compound	method	remark	barrier to pass through the sheet from where it lands [eV]
single Al atom on S-deficient freestanding monolayer 1T-SnS2, with a closest pair of S atoms removed from the top and bottom surfaces	rev-vdW-DF2 on r2SCAN+rVV10 geometries	not checked against measurements; a trap on the path costs more to leave	1.51
one Bi atom on defect-free freestanding single-layer 1H-NbS2	RPBE on rev-vdW-DF2 geometries	not checked against measurements	5.14
Ag single atom on suspended monolayer h-BN containing a four-atom vacancy cluster (N + 3 nearest neighbours)	HSE06+rVV10 on r2SCAN+rVV10 geometries	not checked against measurements; leaving the opening costs more	0.05
one Li atom on free-standing monolayer 1T-HfS2 with two S vacancies, one in each face and as close as they can be	r2SCAN+rVV10	not checked against measurements	2.25